Calculated properties

Formula & Space group & Case & Method & Remark & Result \\
\hline
Ru & P6$_{3}$/mmc & self-supporting film (orientation (10-10), thickness 0.7 nm), 6 atomic layers, Ru termination top and bottom, bulk-truncated d$_{12}$ = 0.78 Å & PBEsol on rescaled r²SCAN geometries & not checked against measurements & E − E$_{bulk}$ per atom at 0 K 0.802 eV atom⁻¹; excess energy per unit nominal surface area at 0 K 3.38 J/m2 \\
unsupported orthorhombic TiO$_{2}$(001) film (α-PbO$_{2}$ type, Pbcn, 6 cation layers) & - & indices defined for lattice constants 4.5, 5.5, 4.9 Å, nothing adsorbed & r²SCAN on r²SCAN+rVV10 geometries & not checked against measurements; these methods wrongly put other TiO2 phases below rutile & total energy minus that of the bulk rutile (P42/mnm) phase 319.1 meV per cation; relative energy of the corresponding bulk phase (bulk rutile, P42/mnm, taken as zero) -19.5 meV per cation \\
am-InGaZnO$_{4}$ & - & In atom (bonded to 4 O and 1 H; to 5 O without the defect; 1.89 Å from the defect) at interstitial H (charge -1; as H on metal; nearest metals Zn at 1.7 Å, In at 1.9 Å, Zn at 2.7 Å, In at 2.9 Å and Ga at 3.3 Å) & r2SCAN & not checked against measurements; a learned potential made the glass; usually not the lowest form at this charge; includes a lasting rearrangement of the glass; without the cell's charged background, about 0.2 eV higher per unit of positive charge; with the core hole its sign may differ & initial-state ΔBE(In 1s) vs. the In mean in the defect-free film 0.14 eV; defect-induced initial-state shift in the In 1s binding energy of the same atom 0.01 eV \\
Cl atom loss from gaseous HfCl(OH)$_{2}$ to form Hf(OH)$_{2}$ & - & - & ωB97M-V//ωB97X-D3(BJ) & not checked against measurements & D_0 5.03 eV \\
GaN(0001), with three F for every four top Ga atoms & - & etch step *GaF2 + *N + HF(g) + HF(g) → *GaF2-F + *N-H + HF(g) (HF splitting its H-F bond over GaF2 and N, with a second HF as the proton's relay), 1.05 nm² cell & ωB97M-V//r²SCAN+rVV10 & not checked against measurements; the polar slab has an unscreened field & combined adsorption energy of the two reactant molecules before reaction (negative = exothermic) -2.33 eV \\
SiI$_{2}$OH adsorbed on the Si-terminated (112) surface of tetragonal MoSi$_{2}$ & - & - & optB88-vdW//rev-vdW-DF2 & the same calculation in rev-vdW-DF2 missed its lab check; some starts fell apart, so it may be short-lived & ΔE$_{f}$ [H$_{2}$O(g)/SiH$_{4}$(g)/HI(g)/H$_{2}$(g) reference] -3.65 eV \\
a-SiO$_{2}$ with a surface OH coverage of 4.1 per nm² & - & reaction [CH3O3S]* + Hf(NMe2)4 → NMe2* + [CH3O3S]Hf(NMe2)3 (Hf(NMe2)4 = tetrakis(dimethylamido)hafnium) at a full inhibitor layer of methanesulfonic acid (bound by MeSO3H + OH* → CH3SO3* + H2O; 3.4 per nm²), supercell area of 1.45 nm² & ωB97M-V//r²SCAN+rVV10 & not checked against measurements; one patch of a glass that a learned potential made; the slab has a lower form & ΔE, separated reactants → adsorbed products -1.78 eV \\
NH$_{2}$/NH-terminated a-Si$_{3}$N$_{4}$ with 3.4 HF/nm² adsorbed (rearranged structure) & - & reaction HF(g) → HF(surface, split or whole), cell area 1.16 nm² & RPBE//r²SCAN+rVV10 & not checked against measurements; a rebuilt layer, which a real surface needn't reach; its edge-sharing tetrahedra may be unusually reactive; one patch of a glass that a learned potential made & mean energy of reaction for building up this coverage from zero -1.68 eV; avg. reaction energy, initial coverage 1.7 nm⁻², final coverage as stated -1.06 eV \\
BN & F-43m & F on N's site, charge +1, 1 unpaired electron, no free-carrier scattering, 1e20 defects/cm³, 300 K, relaxation-time approximation & r²SCAN + T-matrix and Boltzmann transport & this method missed its lab check on dopants that give free carriers; the defect's scattering is probably a little low; leaves out scattering by the defect's spin or reorientation; rough, as an atom is too loosely held to be harmonic & frequency below which phonons contribute 50% of κ$_{L}$ 11 THz; phonon mean free path Λ corresponding to a normalized cumulative thermal conductivity of 50% 100 nm \\
Mo(110) with adsorbed Si(CH$_{3}$)$_{3}$(N(CH$_{3}$)$_{2}$) & - & - & r²SCAN+rVV10//rev-vdW-DF2 & the same calculation in rev-vdW-DF2 missed its lab check & chemisorption or physisorption energy (negative if bound) -1.32 eV; ΔE$_{f}$ [CH$_{4}$(g)/NH$_{3}$(g)/SiH$_{4}$(g)/H$_{2}$(g) reference] 1.16 eV \\
(111) face of bare gold & - & ordered monolayer of the thiol C8H18S (R-SH → RS* + ½ H2, R = octyl), 2-molecule cell, 3.92 molecules/nm² & optB88-vdW on rev-vdW-DF2 geometries & not checked against measurements; noisy by about 0.05 eV; without the herringbone reconstruction & work function of the surface without the monolayer 5.51 eV \\
amorphous HfO2 with 6.7 OH per nm² & - & reaction [C2H5O]* + HfCp(NMe2)3 → NMe2* + [C2H5O]Hf(C5H5)(NMe2)2 (HfCp(NMe2)3 = (cyclopentadienyl)tris(dimethylamido)hafnium) at a full inhibitor layer of ethanol (bound by EtOH + OH* → C2H5O* + H2O; 5.9 per nm²), less one molecule per cell,, 1.19 nm² cell, gas at 10 Pa & transition-state theory on ωB97M-V//r²SCAN+rVV10 & not checked against measurements; a higher saddle may lie on the way; from a constrained structure, not a true saddle; in the adsorbed product the ligand only bridges to the surface; one patch of a glass that a learned potential made; other bonds change too; the constraint may raise the top; the separated products may be too high; with estimated vibrations & common logarithm of the net per-site reaction rate in s⁻¹ at 150 °C, competition from other reactions ignored -27.4; common logarithm of the net per-site reaction rate in s⁻¹ at 250 °C, competition from other reactions ignored -23.5; common logarithm of the net per-site reaction rate in s⁻¹ at 350 °C, competition from other reactions ignored -20.9 \\